According to HSE06, the point defect C_O in rock-salt magnesium oxide (charge state -2) has a distance from C to Mg (the 6 nearest Mg) of 2.05 Å and a stretching force constant between C and Mg (the 6 nearest Mg) of 7.1 eV/Å².